[DFT (r2SCAN)] O vacancy near the interface of the (001) face of monoclinic ZrO2 on amorphous SiO2, 0.8 Å into the monoclinic ZrO2 from interface 2, at a site bonded to 2 Zr (remark: one site in one model; one charge is only metastable; the same calculation in HSE06 missed its lab check): 0/-1 transition energy with respect to the valence-band top of monoclinic ZrO2 = 4.23 eV